DFT results

CdCl2-type NiO<sub>2</sub>; TASK; hole mass (harmonic mean over directions): 3.691 m_e
trigonal Y<sub>2</sub>Cs<sub>2</sub>S<sub>3</sub>Te (P3m1); vdW-DF2; hole mass (harmonic mean over directions): 0.493 m_e
Sr3SiO (Imma); vdW-DF; hole mass (harmonic mean over directions): 0.117 m_e
monoclinic HgTlLiTe<sub>2</sub> (C2/m); PBEsol; hole mass (harmonic mean over directions): 0.858 m_e
Br4I3Cl (Imm2); rev-vdW-DF2 (remark: doubtful); hole mass (harmonic mean over directions): 1.467 m_e
tetragonal PtTl<sub>2</sub>Br<sub>4</sub> (P4/mmm); HSE06; hole mass (harmonic mean over directions): 0.553 m_e
cubic GaAl<sub>3</sub>Au<sub>4</sub>Zr<sub>4</sub> (P-43m); PBEsol; hole mass (harmonic mean over directions): 0.261 m_e; shear modulus (Hill average): 56.25 GPa; Young's modulus (Hill average): 147.3 GPa; highest zone-centre vibration of the computed cell: 295.2 cm⁻¹; energy of mixing from ZrAuGa and ZrAuAl in the F-43m structure: -0.079 meV/atom; Poisson's ratio (Hill average): 0.309
trigonal AlAsSiS (P3m1), 2D sheet, 1 layer; r2SCAN+D4+SOC; hole mass (harmonic mean over directions): 0.181 m_e
orthorhombic Rb<sub>2</sub>GeClBr<sub>3</sub> (Immm); PBEsol; hole mass (harmonic mean over directions): 0.144 m_e; shear modulus (Hill average): 8.52 GPa; Young's modulus (Hill average): 22.32 GPa; Poisson's ratio (Hill average): 0.310; longitudinal speed of sound in a polycrystal: 2.920 km/s
orthorhombic Cs<sub>4</sub>H<sub>2</sub>FBr (Pmmm); HSE06 (remark: doubtful); hole mass (harmonic mean over directions): 0.887 m_e
orthorhombic Cd<sub>7</sub>ZnSeTe<sub>7</sub> (Pmm2); PBEsol; hole mass (harmonic mean over directions): 0.138 m_e; median energy of the optical transitions: 4.069 eV; energy of mixing from Zn8SeTe7 and Cd8SeTe7 in the Pmm2 structure: 10.69 meV/atom
monoclinic ZnBa<sub>2</sub>AsSb (P2<sub>1</sub>/m); r²SCAN; hole mass (harmonic mean over directions): 0.215 m_e
trigonal Cr<sub>2</sub>InScO<sub>8</sub> (P-3m1); r²SCAN; hole mass (harmonic mean over directions): 1.201 m_e; median energy of the optical transitions: 4.470 eV
triclinic Ga<sub>6</sub>In<sub>3</sub>AlP<sub>10</sub> (P1); r2SCAN+D3(BJ); hole mass (harmonic mean over directions): 0.277 m_e
MnSn4Se5 (I4); r²SCAN; hole mass (harmonic mean over directions): 0.252 m_e; largest spin moment on one atom: 4.422 μB
InSbTe3 (Pnma); r2SCAN+rVV10+SOC; hole mass (harmonic mean over directions): 0.468 m_e